Relaxed structures from a DFT study of the reaction N-H* + Ti(OiPr)4 → N-Ti(OiPr)3* + iPrOH (first ligand exchange) on TiN(111), with a full layer of NH in the places of the next N

They can include metastable forms and reference structures, such as a clean host or a free molecule. Learned potentials proposed many of the starting structures, and made any amorphous part.

A slab (C12H40N48O16Ti49), relaxed in r2SCAN+rVV10 with the first 48 atoms held:
165
Lattice="10.3475 0 0 -5.1737 8.9612 0 0 0 30" pbc="T T F"
O 1.725 0 6
O 6.898 0 6
O -0.862 1.494 6
O 4.311 1.494 6
O 1.725 2.987 6
O 6.898 2.987 6
O -0.862 4.481 6
O 4.311 4.481 6
O -3.449 5.974 6
O 1.725 5.974 6
O -0.862 7.468 6
O 4.312 7.468 6
Ti 3.449 0 6.95
Ti 8.623 0 6.95
Ti 0.862 1.494 6.95
Ti 6.036 1.494 6.95
Ti -1.725 2.987 6.95
Ti 3.449 2.987 6.95
Ti 0.862 4.481 6.95
Ti 6.036 4.481 6.95
Ti -1.725 5.974 6.95
Ti 3.449 5.974 6.95
Ti -4.311 7.468 6.95
Ti 0.862 7.468 6.95
N 0 0 8.169
N 5.174 0 8.169
N 2.587 1.494 8.169
N 7.761 1.494 8.169
N 0 2.987 8.169
N 5.174 2.987 8.169
N -2.587 4.481 8.169
N 2.587 4.481 8.169
N 0 5.974 8.169
N 5.174 5.974 8.169
N -2.587 7.468 8.169
N 2.587 7.468 8.169
Ti 1.725 0 9.389
Ti 6.898 0 9.389
Ti -0.862 1.494 9.389
Ti 4.311 1.494 9.389
Ti 1.725 2.987 9.389
Ti 6.898 2.987 9.389
Ti -0.862 4.481 9.389
Ti 4.311 4.481 9.389
Ti -3.449 5.974 9.389
Ti 1.725 5.974 9.389
Ti -0.862 7.468 9.389
Ti 4.312 7.468 9.389
N 3.45 0 10.611
N 8.622 0.001 10.61
N 0.863 1.494 10.611
N 6.036 1.494 10.611
N -1.725 2.987 10.61
N 3.449 2.987 10.61
N 0.862 4.481 10.61
N 6.036 4.481 10.611
N -1.724 5.975 10.612
N 3.449 5.975 10.61
N -4.31 7.468 10.61
N 0.862 7.468 10.611
Ti 5.174 0 11.836
Ti 2.592 1.494 11.834
Ti 7.761 1.496 11.833
Ti -0.001 2.992 11.835
Ti 5.173 2.985 11.834
Ti -2.585 4.481 11.835
Ti 2.586 4.479 11.833
Ti 0.001 5.974 11.836
Ti 5.173 5.978 11.832
Ti -2.587 7.469 11.836
Ti 2.589 7.469 11.833
Ti 5.171 8.957 11.833
N 9.479 1.494 13.046
N 1.726 2.994 13.049
N 6.899 2.983 13.05
N 4.308 4.48 13.045
N -3.447 5.978 13.05
N 1.724 5.972 13.05
N -3.445 8.956 13.049
N 6.899 0 13.05
N 4.311 1.493 13.058
N -0.862 4.48 13.06
N -0.864 7.467 13.053
N 4.314 7.468 13.057
Ti 0.864 1.495 14.245
Ti 3.455 0.002 14.299
Ti 8.62 0 14.289
Ti 6.031 1.495 14.291
Ti 3.446 2.991 14.293
Ti 8.619 2.985 14.296
Ti 0.861 4.481 14.302
Ti 6.036 4.48 14.254
Ti -1.718 5.971 14.295
Ti 3.451 5.979 14.278
Ti -4.308 7.467 14.3
Ti 0.861 7.467 14.274
N 0.004 0.009 15.34
N 2.576 1.495 15.348
N 0.002 2.976 15.35
N 7.762 1.492 15.368
N 5.173 2.996 15.354
N 2.591 4.484 15.363
N 7.749 4.48 15.35
N 0.003 5.977 15.361
N 5.176 5.966 15.35
N -2.587 7.467 15.369
N 2.583 7.468 15.357
N 0.003 8.957 15.358
H 0.042 0.127 16.343
H 2.51 1.5 16.359
H 7.721 1.452 16.382
H 0.007 2.889 16.36
H 5.179 3.058 16.366
H 7.673 4.499 16.361
H 2.622 4.561 16.375
H 5.209 5.87 16.359
H 0.058 6.028 16.376
H 2.544 7.444 16.371
H -2.534 7.461 16.383
H 0.089 8.9 16.369
H 4.51 7.514 17.34
H 4.227 1.47 17.489
H -0.997 4.297 17.479
H 1.452 3.622 17.857
H 6.456 2.583 18.157
H 0.574 0.446 18.408
H 9.17 0.731 18.386
C 4.55 7.604 18.433
C 4.041 1.23 18.539
H -3.746 6.947 18.516
H 3.491 0.286 18.581
C -1.098 4.327 18.566
O 0.542 6.057 18.633
O 6.101 0.033 18.729
H 5.416 5.647 18.71
C 9.96 0.1 18.8
H -1.912 5.01 18.82
H -1.358 3.328 18.921
C 1.334 3.801 18.93
O 3.297 7.173 18.932
H 3.423 2.017 18.975
C 5.638 6.687 18.962
C 6.191 2.375 19.198
C 0.208 4.79 19.182
C 5.357 1.11 19.283
H 2.281 4.187 19.319
Ti 1.558 7.406 19.321
H 1.122 2.846 19.418
H 5.64 3.231 19.596
H 7.113 2.263 19.771
H 9.974 0.224 19.886
H 5.723 6.771 20.049
H 5.16 0.88 20.341
H 0.076 4.912 20.268
O 1.353 7.325 21.107
H 3.462 5.698 21.408
H 3.817 8.182 21.778
H 1.993 4.921 22.028
C 2.732 5.701 22.221
C 2.061 7.063 22.305
H 7.734 0.185 22.576
C 3.061 8.176 22.566
H 1.316 7.051 23.112
H 3.248 5.466 23.154
H 3.562 8.032 23.525

A slab (C12H40N48O16Ti49), relaxed in r2SCAN+rVV10 with the first 48 atoms held:
165
Lattice="10.3475 0 0 -5.1737 8.9612 0 0 0 30" pbc="T T F"
O 1.725 0 6
O 6.898 0 6
O -0.862 1.494 6
O 4.311 1.494 6
O 1.725 2.987 6
O 6.898 2.987 6
O -0.862 4.481 6
O 4.311 4.481 6
O -3.449 5.974 6
O 1.725 5.974 6
O -0.862 7.468 6
O 4.312 7.468 6
Ti 3.449 0 6.95
Ti 8.623 0 6.95
Ti 0.862 1.494 6.95
Ti 6.036 1.494 6.95
Ti -1.725 2.987 6.95
Ti 3.449 2.987 6.95
Ti 0.862 4.481 6.95
Ti 6.036 4.481 6.95
Ti -1.725 5.974 6.95
Ti 3.449 5.974 6.95
Ti -4.311 7.468 6.95
Ti 0.862 7.468 6.95
N 0 0 8.169
N 5.174 0 8.169
N 2.587 1.494 8.169
N 7.761 1.494 8.169
N 0 2.987 8.169
N 5.174 2.987 8.169
N -2.587 4.481 8.169
N 2.587 4.481 8.169
N 0 5.974 8.169
N 5.174 5.974 8.169
N -2.587 7.468 8.169
N 2.587 7.468 8.169
Ti 1.725 0 9.389
Ti 6.898 0 9.389
Ti -0.862 1.494 9.389
Ti 4.311 1.494 9.389
Ti 1.725 2.987 9.389
Ti 6.898 2.987 9.389
Ti -0.862 4.481 9.389
Ti 4.311 4.481 9.389
Ti -3.449 5.974 9.389
Ti 1.725 5.974 9.389
Ti -0.862 7.468 9.389
Ti 4.312 7.468 9.389
N 3.449 0 10.611
N 0.864 1.494 10.609
N 6.035 1.493 10.609
N -1.724 2.989 10.607
N 3.449 2.988 10.613
N 0.864 4.482 10.612
N 6.035 4.481 10.611
N -1.724 5.975 10.61
N 3.449 5.973 10.613
N -4.312 7.467 10.611
N 0.863 7.467 10.612
N 3.449 8.96 10.609
Ti 5.171 0.005 11.834
Ti 2.585 1.493 11.835
Ti 7.761 1.496 11.822
Ti 0.002 2.988 11.828
Ti 5.174 2.985 11.833
Ti -2.585 4.481 11.829
Ti 2.587 4.482 11.845
Ti 0.001 5.974 11.839
Ti 5.174 5.973 11.839
Ti -2.586 7.469 11.834
Ti 2.59 7.467 11.838
Ti -5.173 8.96 11.829
N 6.897 0.004 13.044
N -0.862 1.493 13.039
N 6.897 2.986 13.044
N -0.86 4.48 13.049
N 6.897 5.974 13.049
N 4.312 1.492 13.055
N 1.725 2.988 13.053
N 4.308 4.482 13.059
N 1.727 5.973 13.061
N -0.864 7.47 13.052
N 4.312 7.465 13.056
N -3.448 8.958 13.052
Ti 8.626 0.007 14.269
Ti 0.867 1.497 14.269
Ti 6.049 1.489 14.289
Ti -1.723 2.99 14.264
Ti 3.461 2.982 14.291
Ti 0.858 4.477 14.3
Ti 6.03 4.48 14.278
Ti -1.735 5.974 14.279
Ti 3.441 5.983 14.318
Ti -4.317 7.478 14.289
Ti 0.859 7.461 14.276
Ti -1.716 8.956 14.296
N 7.758 4.478 15.34
N -0.001 0.01 15.356
N 2.585 1.492 15.35
N 7.764 1.492 15.352
N -0.005 2.981 15.358
N 5.18 2.989 15.357
N 2.587 4.475 15.367
N -0.009 5.973 15.353
N 5.178 5.974 15.361
N -2.589 7.464 15.364
N 2.582 7.477 15.351
N 0.006 8.957 15.36
H 2.509 7.707 16.337
H 5.251 0.024 16.372
H 10.315 0.047 16.37
H 2.509 1.453 16.359
H 7.895 1.58 16.355
H -0.027 2.916 16.371
H 5.249 2.895 16.366
H 2.609 4.425 16.379
H 7.751 4.449 16.35
H 5.227 5.921 16.372
H -0.045 6.013 16.365
H -2.618 7.436 16.378
H 1.83 6.072 17.471
H 4.162 7.146 17.657
H 3.436 0.044 17.83
H 3.469 2.537 17.779
H -1.247 4.095 17.879
H 6.591 4.469 18.041
O 5.259 1.837 18.405
O 2.081 8.556 18.448
O 8.168 2.419 18.54
C 1.695 6.196 18.548
C 3.875 1.991 18.644
C 3.214 0.625 18.728
H 0.638 6.39 18.744
C 4.017 7.179 18.74
H 2.128 0.722 18.818
C -1.829 3.774 18.756
C 7.274 4.647 18.875
H -2.802 5.706 18.881
Ti 6.852 1.265 19.031
H 1.978 5.266 19.047
C 2.54 7.354 19.053
H 4.596 8.015 19.141
H 4.399 6.25 19.174
H 3.59 0.081 19.601
H 4.135 3.797 19.798
H 6.742 4.42 19.805
C 3.657 2.821 19.899
H -0.069 3.237 19.88
C -0.953 3.867 19.994
H 2.59 2.975 20.077
H 2.406 7.447 20.141
H -0.629 4.894 20.169
O 6.78 1.167 20.807
H 4.086 2.311 20.765
H -1.514 3.525 20.868
H 9.12 1.315 22.007
H 3.365 8.609 22.137
C 6.977 1.129 22.199
H 0.874 8.165 22.442
C 8.394 0.668 22.5
H 4.925 0.566 22.573
H 6.842 2.151 22.581
C 5.929 0.221 22.822
H 8.584 0.684 23.575
H 6.032 0.202 23.909

A slab (C12H40N48O16Ti49), relaxed in r2SCAN+rVV10 with the first 48 atoms held:
165
Lattice="10.3475 0 0 -5.1737 8.9612 0 0 0 30" pbc="T T F"
O 1.725 0 6
O 6.898 0 6
O -0.862 1.494 6
O 4.312 1.494 6
O 1.725 2.987 6
O 6.898 2.987 6
O -0.862 4.481 6
O 4.312 4.481 6
O -3.449 5.974 6
O 1.725 5.974 6
O -0.862 7.468 6
O 4.312 7.468 6
Ti 3.449 0 6.95
Ti 8.623 0 6.95
Ti 0.862 1.494 6.95
Ti 6.036 1.494 6.95
Ti -1.725 2.987 6.95
Ti 3.449 2.987 6.95
Ti 0.862 4.481 6.95
Ti 6.036 4.481 6.95
Ti -1.725 5.974 6.95
Ti 3.449 5.974 6.95
Ti -4.312 7.468 6.95
Ti 0.862 7.468 6.95
N 0 0 8.17
N 5.174 0 8.17
N 2.587 1.494 8.17
N 7.761 1.494 8.17
N 0 2.987 8.17
N 5.174 2.987 8.17
N -2.587 4.481 8.17
N 2.587 4.481 8.17
N 0 5.974 8.17
N 5.174 5.974 8.17
N -2.587 7.468 8.17
N 2.587 7.468 8.17
Ti 1.725 0 9.389
Ti 6.898 0 9.389
Ti -0.862 1.494 9.389
Ti 4.312 1.494 9.389
Ti 1.725 2.987 9.389
Ti 6.898 2.987 9.389
Ti -0.862 4.481 9.389
Ti 4.312 4.481 9.389
Ti -3.449 5.974 9.389
Ti 1.725 5.974 9.389
Ti -0.862 7.468 9.389
Ti 4.312 7.468 9.389
N 3.449 0 10.613
N 8.624 0.001 10.61
N 0.864 1.494 10.611
N 6.037 1.493 10.613
N -1.724 2.988 10.611
N 3.45 2.986 10.61
N 0.862 4.481 10.612
N 6.037 4.48 10.609
N -1.724 5.975 10.611
N 3.449 5.975 10.61
N -4.311 7.469 10.612
N 0.861 7.468 10.61
Ti 0.002 0.003 11.836
Ti 5.178 -0.001 11.838
Ti 2.585 1.499 11.839
Ti 7.762 1.493 11.834
Ti 0.002 2.986 11.835
Ti 5.176 2.986 11.834
Ti -2.587 4.483 11.835
Ti 2.586 4.477 11.829
Ti -0.001 5.978 11.835
Ti 5.177 5.974 11.831
Ti -2.588 7.464 11.839
Ti 2.584 7.471 11.83
N -0.861 4.483 13.05
N 4.312 4.477 13.045
N 1.721 5.975 13.045
N 4.315 7.472 13.044
N 6.898 0.001 13.059
N -0.861 1.491 13.052
N 4.313 1.498 13.053
N 1.726 2.986 13.059
N 6.896 2.987 13.051
N -3.448 5.975 13.059
N -0.859 7.464 13.055
N -3.453 8.96 13.053
Ti 3.45 5.979 14.249
Ti 8.616 0 14.288
Ti 0.861 1.492 14.296
Ti 6.035 1.499 14.298
Ti -1.723 2.987 14.263
Ti 3.451 2.991 14.299
Ti 0.867 4.475 14.283
Ti 6.04 4.49 14.284
Ti -1.72 5.974 14.298
Ti 0.866 7.467 14.302
Ti 6.034 7.467 14.302
Ti -1.723 8.96 14.262
N 5.163 5.977 15.342
N 2.591 7.462 15.342
N 5.168 0.001 15.357
N 10.345 0 15.368
N 2.591 1.488 15.351
N 7.764 1.5 15.359
N -0.004 2.988 15.357
N 5.176 2.993 15.367
N -2.582 4.476 15.356
N 2.594 4.492 15.35
N 0.005 5.971 15.366
N -2.583 7.473 15.36
H 5.03 5.926 16.347
H 5.111 0.009 16.369
H 2.63 1.416 16.36
H 7.796 1.54 16.373
H -0.071 2.984 16.369
H 5.188 3.059 16.38
H 7.799 4.401 16.367
H 2.614 4.6 16.359
H 0.041 5.915 16.379
H 2.67 7.379 16.352
H -2.555 7.519 16.373
H 5.122 8.945 16.383
H 1.856 3.07 17.39
H 6.75 5.862 17.422
H 1.745 8.885 17.576
H 0.074 7.161 18.121
H 4.064 2.474 18.335
O 2.718 7.321 18.411
H 2.921 1.129 18.513
C 1.996 3.08 18.478
O 5.039 5.509 18.45
C 6.417 5.847 18.468
H -4.306 7.969 18.474
C 1.797 8.387 18.555
H 0.402 1.669 18.794
C 3.146 2.151 18.831
H 7.038 3.802 18.754
H -0.104 3.366 18.887
O 2.31 4.41 18.851
C 0.418 7.847 18.898
H -2.685 7.518 19.041
H -0.302 8.667 18.978
C 0.694 2.665 19.139
Ti 3.399 5.809 19.146
C -3.741 7.236 19.057
C 7.192 4.779 19.218
H -2.086 5.004 19.205
H 8.458 0.802 19.296
C 7.483 0.41 19.592
H 6.791 1.249 19.701
H 3.316 2.141 19.911
H 0.443 7.314 19.852
H -4.094 7.266 20.092
H 0.8 2.636 20.227
H 6.86 4.725 20.259
H 2.417 8.876 20.561
O 3.535 6.074 20.921
H 2.918 3.572 21.735
H 1.079 5.307 21.653
H 4.554 4.038 22.233
C 3.127 5.658 22.208
H 1.4 6.956 22.223
C 3.492 4.199 22.421
C 1.637 5.903 22.381
H 3.681 6.277 22.928
H 3.268 3.888 23.444
H 1.312 5.621 23.384

A slab (C9H32N48O15Ti49), relaxed in r2SCAN+rVV10 with the first 48 atoms held:
153
Lattice="10.3475 0 0 -5.1737 8.9612 0 0 0 30" pbc="T T F"
O 1.725 0 6
O 6.898 0 6
O -0.862 1.494 6
O 4.311 1.494 6
O 1.725 2.987 6
O 6.898 2.987 6
O -0.862 4.481 6
O 4.311 4.481 6
O -3.449 5.974 6
O 1.725 5.974 6
O -0.862 7.468 6
O 4.312 7.468 6
Ti 3.449 0 6.95
Ti 8.623 0 6.95
Ti 0.862 1.494 6.95
Ti 6.036 1.494 6.95
Ti -1.725 2.987 6.95
Ti 3.449 2.987 6.95
Ti 0.862 4.481 6.95
Ti 6.036 4.481 6.95
Ti -1.725 5.974 6.95
Ti 3.449 5.974 6.95
Ti -4.311 7.468 6.95
Ti 0.862 7.468 6.95
N 0 0 8.169
N 5.174 0 8.169
N 2.587 1.494 8.169
N 7.761 1.494 8.169
N 0 2.987 8.169
N 5.174 2.987 8.169
N -2.587 4.481 8.169
N 2.587 4.481 8.169
N 0 5.974 8.169
N 5.174 5.974 8.169
N -2.587 7.468 8.169
N 2.587 7.468 8.169
Ti 1.725 0 9.389
Ti 6.898 0 9.389
Ti -0.862 1.494 9.389
Ti 4.311 1.494 9.389
Ti 1.725 2.987 9.389
Ti 6.898 2.987 9.389
Ti -0.862 4.481 9.389
Ti 4.311 4.481 9.389
Ti -3.449 5.974 9.389
Ti 1.725 5.974 9.389
Ti -0.862 7.468 9.389
Ti 4.312 7.468 9.389
N 3.45 0 10.611
N 8.623 0 10.61
N 0.862 1.494 10.612
N 6.036 1.495 10.61
N -1.724 2.987 10.613
N 3.449 2.988 10.611
N 0.861 4.48 10.611
N 6.036 4.481 10.612
N -1.724 5.974 10.613
N 3.449 5.974 10.61
N -4.31 7.467 10.611
N 0.862 7.468 10.61
Ti 0.001 0.001 11.833
Ti 5.174 0.002 11.834
Ti 2.587 1.495 11.83
Ti 7.759 1.492 11.835
Ti 0.002 2.989 11.836
Ti 5.174 2.985 11.834
Ti -2.586 4.481 11.835
Ti 2.586 4.481 11.835
Ti 0.003 5.974 11.837
Ti 5.173 5.977 11.833
Ti -2.588 7.47 11.832
Ti 2.587 7.467 11.828
N 6.897 0 13.047
N 9.484 1.489 13.049
N 4.309 4.484 13.048
N 1.725 5.972 13.049
N -0.858 7.468 13.048
N 4.312 7.468 13.045
N 1.725 0 13.051
N 4.312 1.494 13.052
N 1.723 2.987 13.054
N 6.897 2.986 13.054
N -0.861 4.48 13.056
N -3.448 5.975 13.053
Ti 3.458 0.003 14.283
Ti 0.864 1.486 14.286
Ti 6.038 1.495 14.295
Ti 3.443 2.991 14.285
Ti 8.621 2.983 14.292
Ti 0.86 4.484 14.301
Ti 6.032 4.484 14.29
Ti -1.718 5.976 14.293
Ti 3.442 5.977 14.273
Ti -4.311 7.465 14.293
Ti 0.87 7.474 14.272
Ti 3.452 8.955 14.271
N 7.76 1.496 15.338
N -0.007 5.973 15.342
N 5.181 5.972 15.335
N 5.177 0.003 15.36
N 2.587 1.493 15.356
N -0.003 2.979 15.36
N 5.168 2.993 15.357
N -2.587 4.48 15.355
N 2.584 4.483 15.363
N -2.579 7.47 15.355
N 2.589 7.468 15.401
N -5.17 8.957 15.355
H 7.825 1.382 16.344
H 5.017 5.958 16.337
H 0.069 6.127 16.343
H 10.287 0.041 16.368
H 2.59 1.487 16.371
H 0.023 2.983 16.374
H 5.162 2.968 16.371
H -2.584 4.496 16.37
H 2.665 4.478 16.376
H -2.61 7.507 16.368
H -0.022 8.894 16.373
Ti 2.621 7.459 17.267
O 8.465 0.056 17.947
H 8.293 2.749 17.93
H 5.907 4.633 17.855
O 3.74 6.159 17.938
H 0.021 4.63 18.01
H -1.642 6.489 18.05
O 0.955 7.146 17.968
H 0.213 1.628 18.303
H 6.837 2.016 18.628
H 5.471 6.903 18.734
C 7.895 2.222 18.803
C 5.457 4.764 18.841
H 1.525 4.748 18.942
C 0.463 5.003 18.939
C 4.741 6.102 18.934
C 8.66 0.928 19.036
H 4.748 3.949 19.008
C 0.275 6.511 19.03
C -1.197 6.896 18.964
H -1.306 7.982 18.95
C -0.196 1.174 19.21
H 0.329 0.233 19.389
H 6.248 4.697 19.592
H 7.982 2.88 19.67
H -0.025 4.501 19.778
H -1.745 6.499 19.822
H 8.267 0.455 19.95
H -0.004 1.845 20.05
H 0.696 6.867 19.983
C 4.133 6.325 20.31
H 3.609 7.281 20.346
H 3.417 5.531 20.536
H 4.906 6.325 21.083

A slab (C9H32N48O15Ti49), relaxed in r2SCAN+rVV10 with the first 48 atoms held:
153
Lattice="10.3475 0 0 -5.1737 8.9612 0 0 0 30" pbc="T T F"
O 1.725 0 6
O 6.898 0 6
O -0.862 1.494 6
O 4.311 1.494 6
O 1.725 2.987 6
O 6.898 2.987 6
O -0.862 4.481 6
O 4.311 4.481 6
O -3.449 5.974 6
O 1.725 5.974 6
O -0.862 7.468 6
O 4.312 7.468 6
Ti 3.449 0 6.95
Ti 8.623 0 6.95
Ti 0.862 1.494 6.95
Ti 6.036 1.494 6.95
Ti -1.725 2.987 6.95
Ti 3.449 2.987 6.95
Ti 0.862 4.481 6.95
Ti 6.036 4.481 6.95
Ti -1.725 5.974 6.95
Ti 3.449 5.974 6.95
Ti -4.311 7.468 6.95
Ti 0.862 7.468 6.95
N 0 0 8.169
N 5.174 0 8.169
N 2.587 1.494 8.169
N 7.761 1.494 8.169
N 0 2.987 8.169
N 5.174 2.987 8.169
N -2.587 4.481 8.169
N 2.587 4.481 8.169
N 0 5.974 8.169
N 5.174 5.974 8.169
N -2.587 7.468 8.169
N 2.587 7.468 8.169
Ti 1.725 0 9.389
Ti 6.898 0 9.389
Ti -0.862 1.494 9.389
Ti 4.311 1.494 9.389
Ti 1.725 2.987 9.389
Ti 6.898 2.987 9.389
Ti -0.862 4.481 9.389
Ti 4.311 4.481 9.389
Ti -3.449 5.974 9.389
Ti 1.725 5.974 9.389
Ti -0.862 7.468 9.389
Ti 4.312 7.468 9.389
N 3.45 0 10.612
N 8.622 0.001 10.61
N 0.863 1.494 10.612
N 6.035 1.495 10.61
N -1.725 2.987 10.61
N 3.449 2.988 10.612
N 0.862 4.48 10.61
N 6.035 4.482 10.611
N -1.723 5.975 10.611
N 3.45 5.975 10.61
N -4.309 7.468 10.611
N 0.862 7.467 10.611
Ti 5.178 0.001 11.836
Ti 2.588 1.494 11.835
Ti 7.759 1.495 11.833
Ti -0.001 2.99 11.832
Ti 5.177 2.988 11.833
Ti -2.587 4.482 11.829
Ti 2.585 4.484 11.836
Ti 0 5.974 11.836
Ti 5.176 5.975 11.834
Ti -2.587 7.467 11.834
Ti 2.588 7.468 11.83
Ti 5.172 8.957 11.833
N 6.898 0.001 13.049
N 9.481 1.489 13.045
N 4.31 4.486 13.047
N 1.723 5.974 13.05
N 4.312 7.466 13.048
N 4.313 1.494 13.054
N 1.723 2.988 13.053
N 6.896 2.987 13.052
N -0.862 4.48 13.052
N -3.448 5.976 13.053
N -0.857 7.467 13.051
N -3.448 8.959 13.052
Ti 8.616 0.002 14.272
Ti 0.861 1.492 14.286
Ti 6.031 1.493 14.298
Ti 3.449 2.992 14.289
Ti 8.615 2.986 14.277
Ti 0.867 4.477 14.298
Ti 6.036 4.488 14.28
Ti -1.719 5.97 14.285
Ti 3.453 5.982 14.276
Ti -4.309 7.474 14.297
Ti 0.869 7.462 14.28
Ti -1.717 8.959 14.293
N 0.009 0.01 15.328
N 5.166 0.002 15.34
N 2.59 4.471 15.334
N 2.587 1.493 15.351
N 7.759 1.49 15.363
N -0.006 2.98 15.353
N 5.172 2.995 15.357
N -2.587 4.479 15.356
N 0.005 5.971 15.365
N 5.173 5.98 15.366
N -2.58 7.466 15.36
N 2.592 7.467 15.404
H 10.186 0.004 16.329
H 2.656 4.613 16.339
H 0.095 8.847 16.345
H 2.576 1.488 16.366
H 7.796 1.523 16.378
H -0.061 2.975 16.366
H 5.162 3.026 16.372
H 7.756 4.476 16.371
H 5.174 5.911 16.38
H -0.033 6.005 16.379
H -2.571 7.462 16.375
Ti 2.635 7.462 17.272
H 0.662 1.406 17.905
H 0.822 4.125 17.944
O 2.899 5.782 17.953
O 1.049 8.067 17.962
O 3.977 8.495 17.969
H 3.823 0.242 18.148
H 5.875 1.737 18.123
H 3.176 3.14 18.068
H -4.421 7.915 18.165
C 5.168 8.485 18.728
C 0.48 0.956 18.884
C 1.006 4.641 18.891
H 0.426 5.566 18.898
C 6.23 1.25 19.037
H 7.322 1.265 19.035
C 3.345 3.692 18.999
C 2.489 4.949 19.019
H -1.311 7.674 19.044
C -0.971 8.712 19.05
H 4.404 3.953 19.054
C 0.549 8.779 19.076
H -0.277 1.55 19.402
H 1.409 0.993 19.457
H 0.667 4.003 19.709
H 3.102 3.037 19.839
H 3.779 0.252 19.923
H 5.868 1.818 19.897
H 4.603 6.775 19.912
H 2.661 5.48 19.969
H 0.911 8.293 19.997
C 4.937 7.802 20.066
H 4.172 8.339 20.631
H -4.491 7.783 20.656

A slab (C9H32N48O15Ti49), relaxed in r2SCAN+rVV10 with the first 48 atoms held:
153
Lattice="10.3475 0 0 -5.1737 8.9612 0 0 0 30" pbc="T T F"
O 1.725 0 6
O 6.898 0 6
O -0.862 1.494 6
O 4.311 1.494 6
O 1.725 2.987 6
O 6.898 2.987 6
O -0.862 4.481 6
O 4.311 4.481 6
O -3.449 5.974 6
O 1.725 5.974 6
O -0.862 7.468 6
O 4.312 7.468 6
Ti 3.449 0 6.95
Ti 8.623 0 6.95
Ti 0.862 1.494 6.95
Ti 6.036 1.494 6.95
Ti -1.725 2.987 6.95
Ti 3.449 2.987 6.95
Ti 0.862 4.481 6.95
Ti 6.036 4.481 6.95
Ti -1.725 5.974 6.95
Ti 3.449 5.974 6.95
Ti -4.311 7.468 6.95
Ti 0.862 7.468 6.95
N 0 0 8.169
N 5.174 0 8.169
N 2.587 1.494 8.169
N 7.761 1.494 8.169
N 0 2.987 8.169
N 5.174 2.987 8.169
N -2.587 4.481 8.169
N 2.587 4.481 8.169
N 0 5.974 8.169
N 5.174 5.974 8.169
N -2.587 7.468 8.169
N 2.587 7.468 8.169
Ti 1.725 0 9.389
Ti 6.898 0 9.389
Ti -0.862 1.494 9.389
Ti 4.311 1.494 9.389
Ti 1.725 2.987 9.389
Ti 6.898 2.987 9.389
Ti -0.862 4.481 9.389
Ti 4.311 4.481 9.389
Ti -3.449 5.974 9.389
Ti 1.725 5.974 9.389
Ti -0.862 7.468 9.389
Ti 4.312 7.468 9.389
N 3.45 0 10.61
N 8.624 -0.001 10.61
N 0.862 1.492 10.611
N 6.036 1.495 10.611
N -1.725 2.987 10.612
N 3.449 2.988 10.61
N 0.862 4.48 10.611
N 6.036 4.481 10.613
N -1.725 5.974 10.612
N 3.449 5.974 10.61
N -4.31 7.467 10.611
N 0.863 7.47 10.609
Ti 0 0.001 11.835
Ti 2.588 1.494 11.831
Ti 7.761 1.491 11.834
Ti 0.001 2.985 11.831
Ti 5.171 2.989 11.834
Ti -2.587 4.481 11.836
Ti 2.59 4.48 11.832
Ti 0.003 5.978 11.832
Ti 5.171 5.976 11.836
Ti -2.585 7.47 11.835
Ti 2.587 7.468 11.829
Ti -0.001 8.96 11.834
N 1.726 2.984 13.047
N -0.865 4.478 13.049
N 1.728 5.977 13.045
N 4.308 7.468 13.048
N 1.725 8.958 13.046
N 1.726 0.001 13.051
N 4.309 1.494 13.05
N 9.482 1.489 13.055
N 6.898 2.991 13.052
N 4.308 4.486 13.057
N -3.448 5.972 13.052
N -0.857 7.468 13.055
Ti 3.454 0.004 14.289
Ti 0.863 1.485 14.285
Ti 6.038 1.501 14.267
Ti 3.443 2.992 14.289
Ti 8.624 2.98 14.304
Ti 0.86 4.48 14.261
Ti 6.031 4.487 14.304
Ti -1.717 5.978 14.295
Ti 3.442 5.975 14.289
Ti -4.308 7.464 14.275
Ti 0.862 7.477 14.286
Ti 3.453 8.957 14.288
N 7.76 1.503 15.331
N -0.006 5.967 15.326
N 5.179 5.971 15.339
N 5.181 0.008 15.364
N 2.586 1.495 15.363
N 0.005 2.989 15.351
N 5.172 2.984 15.355
N -2.585 4.482 15.361
N 2.574 4.484 15.362
N -2.588 7.469 15.355
N 2.581 7.471 15.412
N 5.176 8.953 15.361
H 7.681 1.361 16.335
H 0.169 5.942 16.324
H 5.084 6.096 16.344
H 5.184 0.088 16.377
H 2.581 1.493 16.379
H 5.187 2.937 16.368
H 0.077 3.009 16.362
H 2.538 4.448 16.376
H -2.567 4.5 16.375
H -2.617 7.472 16.37
H -5.132 8.918 16.375
Ti 2.541 7.487 17.278
O 7.444 0.215 17.938
H -0.816 1.848 17.904
H 7.175 2.854 18.038
H -0.582 4.522 17.977
O 1.201 6.465 17.994
O 4.131 6.889 17.966
H -0.777 6.978 17.966
H 4.449 4.252 18.099
H 6.521 5.71 18.151
C -0.051 6.505 18.648
H 9.924 0.423 18.881
C 9.348 1.35 18.86
C -0.5 5.077 18.915
C 7.863 1.05 18.999
H 5.954 2.057 19.043
C 7.013 2.312 18.975
H 3.007 4.729 19.016
C 4.099 4.732 19.018
C 6.143 6.209 19.049
H -3.852 7.242 19.041
C 4.622 6.159 19.072
H -1.472 5.06 19.41
H 0.23 4.572 19.553
H -0.655 2.001 19.667
H 0.363 8.35 19.68
H 7.269 2.972 19.808
H 4.454 4.152 19.872
H 6.557 5.705 19.926
C 0.039 7.335 19.917
H 7.692 0.524 19.951
H 4.265 6.639 19.997
H -0.932 7.385 20.416
H 0.762 6.889 20.605
